Calculated properties

When CaZn2Sb2 (P-3m1) is calculated with r²SCAN+rVV10 (remark: may be too low, without LO-TO splitting), the phonon cutoff frequency is 217 cm⁻¹.
When ZrCu₂P₂ (P3̄m1) is calculated with r2SCAN meta-GGA, the enthalpy of formation is -0.78 eV atom⁻¹.
When ZnAlSbTe (R3m) is calculated with r²SCAN and r²SCAN+rVV10 (remark: signs depend on the cell's orientation), the electro-optic coefficient r33 is -2.77 pm/V, the electro-optic coefficient r22 is 2.15 pm/V, the electro-optic coefficient r13 is 1.79 pm/V and the electro-optic coefficient r51 is 1.77 pm/V.
When KPrTe4 (P4/nbm) (at 300 K) is calculated with r²SCAN+rVV10, the cutoff frequency for 50% of the phonon heat transport in 100 nm grains is 39 cm⁻¹ and the cutoff frequency for 90% of the phonon heat transport in 100 nm grains is 84 cm⁻¹.
We ran r²SCAN with spin–orbit coupling on YbCuBi (P6₃mc) (remark: The undoped crystal's own electrons and holes change the coefficient by 10 μV/K or more up to 10²¹ per cm³ at 300 K, up to 10²¹ at 600 K and up to 10²¹ at 900 K, and the second set's often at heavier doping and lower temperature too. Those values, of which some even have their sign reversed, hang on the overlap, and on giving electrons and holes the same relaxation time. r2SCAN can close a real gap. HSE06 gives these bands no gap) and found that its intrinsic Seebeck coefficient at 300 K with DOS scattering is -81 μV K⁻¹, its intrinsic Seebeck coefficient at 600 K with DOS scattering is -71 μV K⁻¹ and its intrinsic Seebeck coefficient at 900 K with DOS scattering is -55 μV K⁻¹.
We ran HSE06 with spin–orbit coupling on n-type carriers in sodium hexafluoroarsenate (Fm3̄m) and found that its thermoelectric power at 300 K and a carrier density of 1e+18 cm⁻³ is -464 μV K⁻¹, its thermoelectric power at 300 K and a carrier density of 1e+19 cm⁻³ is -270 μV K⁻¹, its thermoelectric power at 300 K and a carrier density of 1e+20 cm⁻³ is -103 μV K⁻¹ and its thermoelectric power at 300 K and a carrier density of 1e+21 cm⁻³ is -25 μV K⁻¹.
We ran r²SCAN with spin–orbit coupling on n-type carriers in Cs₂Cd(SeO₃)₂ (R3̄m) and found that its thermoelectric power at 900 K and a carrier density of 1e+18 cm⁻³ is -615 μV K⁻¹, its thermoelectric power at 900 K and a carrier density of 1e+19 cm⁻³ is -418 μV K⁻¹, its thermoelectric power at 900 K and a carrier density of 1e+20 cm⁻³ is -225 μV K⁻¹ and its thermoelectric power at 900 K and a carrier density of 1e+21 cm⁻³ is -66 μV K⁻¹.
When K₂(OH)Br (P2₁/m) is calculated with r2SCAN meta-GGA, the strongest infrared line wavenumber is 553 cm⁻¹, the infrared intensity IIR of the strongest IR-active phonon is 204 km/mol, the total IR intensity is 817 km/mol and the maximum polar-mode LO frequency ωLO is 3763 cm⁻¹.
When Ba₂Se₃ (Cmc2₁) is calculated with r²SCAN+rVV10, the phonon cutoff frequency is 213 cm⁻¹, the highest Γ-point LO phonon wavenumber is 213 cm⁻¹, the arithmetic mean of the phonon frequencies is 100 cm⁻¹, the Debye temperature from the mean phonon frequency is 192 K, the maximum phonon gap is 20 cm⁻¹ and the zero-point vibrational energy (ZPVE) is 18.6 meV per atom.
When BaNbSbO₆ (P3̄1c) is calculated with r2SCAN meta-GGA, the static dielectric constant κ is 14.4.
We ran r2SCAN meta-GGA on AuInCr₄S₈ (F4̄3m) and found that its per-axis rms displacement of Au atoms from equilibrium at 298 K is 0.128 angstrom, its per-axis rms displacement of In atoms from equilibrium at 298 K is 0.085 angstrom, its per-axis rms displacement of Cr atoms from equilibrium at 298 K is 0.077 angstrom and its per-axis rms displacement of S atoms from equilibrium at 298 K is 0.082 angstrom.
We ran r²SCAN+U on CoSi(BO3)2 (R-3) (at 300 K) and found that its a-axis phonon thermal conductivity κph is 23 W/m·K, its b-axis lattice thermal conductivity is 23 W/m·K and its κ_lat (c axis) is 16 W/m·K.
We ran HSE06 with spin–orbit coupling on electrons in Zn5SeS4 (I-4m2) and found that its thermoelectric power at 300 K and a carrier density of 1e+18 cm⁻³ is -281 μV K⁻¹, its thermoelectric power at 300 K and a carrier density of 1e+19 cm⁻³ is -112 μV K⁻¹ and its thermoelectric power at 300 K and a carrier density of 1e+20 cm⁻³ is -30 μV K⁻¹.
We ran HSE06 with spin–orbit coupling on Ti₃Ni₄Sb₄ (I4̄2m) and found that its intrinsic Saa(600 K) is 287 μV K⁻¹, its intrinsic Saa(900 K) is 98 μV K⁻¹, its intrinsic c-axis thermopower at 600 K is -603 μV K⁻¹ and its intrinsic c-axis thermopower at 900 K is -342 μV K⁻¹.
When Hg₂Ge₂As₃P (C2) is calculated with r²SCAN with spin–orbit coupling (remark: The undoped crystal's own electrons and holes change the coefficient by 10 μV/K or more up to 10¹⁹ per cm³ at 300 K, up to 10¹⁹ at 600 K and up to 10²⁰ at 900 K, and the second set's often at heavier doping and lower temperature too. Those values, of which some even have their sign reversed, hang on the gap, and on giving electrons and holes the same relaxation time. r2SCAN usually makes a gap too narrow. HSE06 gives these bands a gap of 0.04 eV), the thermopower S (undoped, best-conducting direction, 300 K) is -71 μV K⁻¹, the thermopower S (undoped, best-conducting direction, 600 K) is -44 μV K⁻¹, the thermopower S (undoped, best-conducting direction, 900 K) is -42 μV K⁻¹, the Seebeck coefficient S of the undoped material at 300 K along the axis of second-highest conductivity is -22 μV K⁻¹, the Seebeck coefficient S of the undoped material at 600 K along the axis of second-highest conductivity is -32 μV K⁻¹ and the Seebeck coefficient S of the undoped material at 900 K along the axis of second-highest conductivity is -43 μV K⁻¹.
When SrCaP₂ (P6̄2m) (T/K = 600) is calculated with r²SCAN+rVV10, the cutoff frequency for 50% of the phonon heat transport in 100 nm grains is 78 cm⁻¹ and the cutoff frequency for 90% of the phonon heat transport in 100 nm grains is 183 cm⁻¹.